DFT results

Compound, Space group, Theory, Result
LiCaBi, P-62m, r2SCAN+rVV10, 6s orbital population per Bi atom (occupied states) 1.8; mean energy of the filled bismuth 6s states measured from the valence band edge -10.29 eV; 6p orbital population per Bi atom (occupied states) 4.9; mean energy of the filled bismuth 6p states measured from the valence band edge -1.73 eV
LaCuGa, "P6_3/mmc, hexagonal", DFT (r2SCAN), "5d orbital population per La atom (occupied states) 2.1; lanthanum 5d band centre (filled states only, Fermi level at zero) -2.12 eV; 4f orbital population per La atom (occupied states) 0.2; lanthanum 4f band centre (filled states only, Fermi level at zero) -1.33 eV; 3d orbital population per Cu atom (occupied states) 9.7; copper 3d band centre (filled states only, Fermi level at zero) -3.07 eV"
C26H36N2O6P2, "P-1, triclinic", r2SCAN+rVV10, 2p orbital population per C atom (occupied states) 2.9; mean energy of the filled carbon 2p states measured from the valence band edge -4.50 eV; 1s orbital population per H atom (occupied states) 0.7; mean energy of the filled hydrogen 1s states measured from the valence band edge -4.96 eV; 3p orbital population per P atom (occupied states) 1.2; mean energy of the filled phosphorus 3p states measured from the valence band edge -5.88 eV
Ca2SnP, "Cmcm, orthorhombic", r2SCAN+rVV10, "5s orbital population per Sn atom (occupied states) 1.7; tin 5s band centre (filled states only, Fermi level at zero) -6.87 eV; 5p orbital population per Sn atom (occupied states) 3.0; tin 5p band centre (filled states only, Fermi level at zero) -1.74 eV; 3p orbital population per P atom (occupied states) 4.9; phosphorus 3p band centre (filled states only, Fermi level at zero) -1.46 eV"
HoCoB5O10, P21/c, r2SCAN+U, 2p orbital population per O atom (occupied states) 4.9; mean energy of the filled oxygen 2p states measured from the valence band edge -3.63 eV
La2CoIr4P3, "P-4m2, tetragonal", DFT (r2SCAN), "5d orbital population per La atom (occupied states) 2.3; lanthanum 5d band centre (filled states only, Fermi level at zero) -3.41 eV; 4f orbital population per La atom (occupied states) 0.2; lanthanum 4f band centre (filled states only, Fermi level at zero) -2.35 eV; 3d orbital population per Co atom (occupied states) 7.6; cobalt 3d band centre (filled states only, Fermi level at zero) -3.49 eV"
LaHfSb, "I4/mmm, tetragonal", r2SCAN+rVV10, "5s orbital population per Sb atom (occupied states) 1.4; antimony 5s band centre (filled states only, Fermi level at zero) -9.84 eV; 5p orbital population per Sb atom (occupied states) 3.5; antimony 5p band centre (filled states only, Fermi level at zero) -3.17 eV"
TiMnSn, "P6_3/mmc, hexagonal", DFT (r2SCAN), "5p orbital population per Sn atom (occupied states) 3.4; tin 5p band centre (filled states only, Fermi level at zero) -3.52 eV"
cementite-type Pd3Si, -, DFT (r2SCAN), "4d orbital population per Pd atom (occupied states) 9.3; palladium 4d band centre (filled states only, Fermi level at zero) -3.26 eV; 3p orbital population per Si atom (occupied states) 2.6; silicon 3p band centre (filled states only, Fermi level at zero) -4.71 eV"
Li2Pt3S4, "P2_1/c, monoclinic", DFT (r2SCAN), 5d orbital population per Pt atom (occupied states) 8.7; mean energy of the filled platinum 5d states measured from the valence band edge -2.58 eV; 3p orbital population per S atom (occupied states) 4.6; mean energy of the filled sulfur 3p states measured from the valence band edge -3.65 eV
Mn6Ru6Ga3Ge, "R-3m, rhombohedral", DFT (r2SCAN), "3d orbital population per Mn atom (occupied states) 5.6; manganese 3d band centre (filled states only, Fermi level at zero) -3.02 eV; 4d orbital population per Ru atom (occupied states) 7.5; ruthenium 4d band centre (filled states only, Fermi level at zero) -2.60 eV; 4s orbital population per Ga atom (occupied states) 1.2; gallium 4s band centre (filled states only, Fermi level at zero) -7.52 eV"
C18H14N4OS, "P2_1, monoclinic", r2SCAN+rVV10, 2p orbital population per N atom (occupied states) 3.3; mean energy of the filled nitrogen 2p states measured from the valence band edge -4.84 eV; 3p orbital population per S atom (occupied states) 4.3; mean energy of the filled sulfur 3p states measured from the valence band edge -1.18 eV
La6Pd2PtN, "P2_1/c, monoclinic", DFT (r2SCAN), "5d orbital population per La atom (occupied states) 2.0; lanthanum 5d band centre (filled states only, Fermi level at zero) -1.92 eV; 4f orbital population per La atom (occupied states) 0.2; lanthanum 4f band centre (filled states only, Fermi level at zero) -2.13 eV; 4d orbital population per Pd atom (occupied states) 9.2; palladium 4d band centre (filled states only, Fermi level at zero) -3.32 eV"
Ag2Sc2GeO6, C2/m, DFT (r2SCAN), 4p orbital population per Ge atom (occupied states) 0.9; mean energy of the filled germanium 4p states measured from the valence band edge -5.41 eV; 2p orbital population per O atom (occupied states) 5.0; mean energy of the filled oxygen 2p states measured from the valence band edge -3.39 eV
CoSnS, "P2_1/c, monoclinic", DFT (r2SCAN), 3p orbital population per S atom (occupied states) 4.5; mean energy of the filled sulfur 3p states measured from the valence band edge -4.83 eV
Ca3Ag2InAl6, "R-3m, rhombohedral", DFT (r2SCAN), "3p orbital population per Al atom (occupied states) 2.6; aluminum 3p band centre (filled states only, Fermi level at zero) -3.02 eV"
LiYCdCl6, "P-31c, trigonal", r2SCAN+rVV10, 4d orbital population per Y atom (occupied states) 1.6; 4d orbital population per Cd atom (occupied states) 10; mean energy of the filled cadmium 4d states measured from the valence band edge -6.45 eV; 3p orbital population per Cl atom (occupied states) 5.6; mean energy of the filled chlorine 3p states measured from the valence band edge -1.33 eV
HfTa(AsO4)3, "R3c, rhombohedral", DFT (r2SCAN), 5d orbital population per Hf atom (occupied states) 1.7; mean energy of the filled hafnium 5d states measured from the valence band edge -3.21 eV; 5d orbital population per Ta atom (occupied states) 2.3; mean energy of the filled tantalum 5d states measured from the valence band edge -3.99 eV; 4s orbital population per As atom (occupied states) 0.5; mean energy of the filled arsenic 4s states measured from the valence band edge -8.60 eV
NiPdSb, "P4/nmm, tetragonal", DFT (r2SCAN), "3d orbital population per Ni atom (occupied states) 8.9; nickel 3d band centre (filled states only, Fermi level at zero) -1.99 eV; 4d orbital population per Pd atom (occupied states) 9.4; palladium 4d band centre (filled states only, Fermi level at zero) -3.28 eV; 5s orbital population per Sb atom (occupied states) 1.6; antimony 5s band centre (filled states only, Fermi level at zero) -10.27 eV"
TiTa2Al2, "P4/mbm, tetragonal", DFT (r2SCAN), "3d orbital population per Ti atom (occupied states) 2.8; titanium 3d band centre (filled states only, Fermi level at zero) -1.09 eV; 5d orbital population per Ta atom (occupied states) 4.2; tantalum 5d band centre (filled states only, Fermi level at zero) -1.68 eV; 3p orbital population per Al atom (occupied states) 2.4; aluminum 3p band centre (filled states only, Fermi level at zero) -2.71 eV"
CsHgCdF6, "C2/m, monoclinic", DFT (r2SCAN), 5p orbital population per Cs atom (occupied states) 6.0; mean energy of the filled cesium 5p states measured from the valence band edge -5.22 eV; 5d orbital population per Hg atom (occupied states) 9.5; mean energy of the filled mercury 5d states measured from the valence band edge -4.96 eV; 4d orbital population per Cd atom (occupied states) 9.9; mean energy of the filled cadmium 4d states measured from the valence band edge -5.31 eV
ZnSc4N3, "P6_3/mmc, hexagonal", DFT (r2SCAN), "3d orbital population per Zn atom (occupied states) 10; zinc 3d band centre (filled states only, Fermi level at zero) -6.89 eV; 3d orbital population per Sc atom (occupied states) 1.6; scandium 3d band centre (filled states only, Fermi level at zero) -3.04 eV; 2p orbital population per N atom (occupied states) 4.3; nitrogen 2p band centre (filled states only, Fermi level at zero) -3.86 eV"
Ti6Zn5Sn, Cmmm, DFT (r2SCAN), "5p orbital population per Sn atom (occupied states) 3.5; tin 5p band centre (filled states only, Fermi level at zero) -3.39 eV"
Pb2CeMnO6, "C2/m, monoclinic", r2SCAN+U, 6s orbital population per Pb atom (occupied states) 1.8; mean energy of the filled lead 6s states measured from the valence band edge -5.96 eV; 6p orbital population per Pb atom (occupied states) 0.9; mean energy of the filled lead 6p states measured from the valence band edge -3.14 eV; 5d orbital population per Ce atom (occupied states) 1.5; mean energy of the filled cerium 5d states measured from the valence band edge -3.84 eV
YPuO4, "P4/mmm, tetragonal", r2SCAN+U, 4d orbital population per Y atom (occupied states) 1.1; mean energy of the filled yttrium 4d states measured from the valence band edge -2.98 eV; 6d orbital population per Pu atom (occupied states) 1.4; mean energy of the filled plutonium 6d states measured from the valence band edge -3.61 eV; 5f orbital population per Pu atom (occupied states) 4.6; mean energy of the filled plutonium 5f states measured from the valence band edge -1.69 eV
InSn5, "Cmmm, orthorhombic", DFT (r2SCAN), "5p orbital population per Sn atom (occupied states) 2.3; tin 5p band centre (filled states only, Fermi level at zero) -3.28 eV"
CaY2Pt2, P4/mbm, DFT (r2SCAN), "4d orbital population per Y atom (occupied states) 2.0; yttrium 4d band centre (filled states only, Fermi level at zero) -2.54 eV; 5d orbital population per Pt atom (occupied states) 9.1; platinum 5d band centre (filled states only, Fermi level at zero) -3.43 eV"
ScTa5C4, C2/m, DFT (r2SCAN), "3d orbital population per Sc atom (occupied states) 1.9; 5d orbital population per Ta atom (occupied states) 3.8; tantalum 5d band centre (filled states only, Fermi level at zero) -3.12 eV; 2p orbital population per C atom (occupied states) 3.3; carbon 2p band centre (filled states only, Fermi level at zero) -4.16 eV"
Sc2Mg2Ni, "I4/mmm, tetragonal", DFT (r2SCAN), "3d orbital population per Sc atom (occupied states) 2.0; scandium 3d band centre (filled states only, Fermi level at zero) -1.75 eV; 3d orbital population per Ni atom (occupied states) 8.9; nickel 3d band centre (filled states only, Fermi level at zero) -2.17 eV"
Zr6Co5Ru, "Cmmm, orthorhombic", DFT (r2SCAN), "4d orbital population per Zr atom (occupied states) 3.1; zirconium 4d band centre (filled states only, Fermi level at zero) -2.42 eV; 3d orbital population per Co atom (occupied states) 7.8; cobalt 3d band centre (filled states only, Fermi level at zero) -2.40 eV; 4d orbital population per Ru atom (occupied states) 7.4; ruthenium 4d band centre (filled states only, Fermi level at zero) -2.71 eV"
TlCuTiTe3, "P2_1/m, monoclinic", r2SCAN+rVV10, 6s orbital population per Tl atom (occupied states) 1.9; mean energy of the filled thallium 6s states measured from the valence band edge -5.52 eV; 6p orbital population per Tl atom (occupied states) 1.1; 3d orbital population per Cu atom (occupied states) 9.8; mean energy of the filled copper 3d states measured from the valence band edge -3.03 eV; 3d orbital population per Ti atom (occupied states) 2.8
CaZr(AsO4)2, "I-4m2, tetragonal", DFT (r2SCAN), 2p orbital population per O atom (occupied states) 5.0; mean energy of the filled oxygen 2p states measured from the valence band edge -2.11 eV